Calculated properties

formula	symmetry	case	functional	remark	formation energy relative to that of off-center Cl on Al's site, at the 4j Al site [eV]
orthorhombic Al$_2$Ti	Cmmm	Cl at a vacancy of Ti near Ti on Al's site, replacing one 4j Al atom, with the a axis shorter than b	r2SCAN	not checked against measurements	-0.05